DFT results

When methanesulfonic acid adsorbed on methylated amorphous SiO2 (a model of SiOCH), with 2.8 Si-CH3 and 1.4 OH per nm² (1.45 nm² cell, gas at 10 Pa) is calculated with transition-state theory on HSE06-D3(BJ)//r2SCAN+rVV10 (remark: not checked against measurements; one patch of a glass that a learned potential made; the slab may have a lower form), the log10 of the equilibrium fractional coverage by the intact molecule, ignoring reactions (250 °C) is -4.1.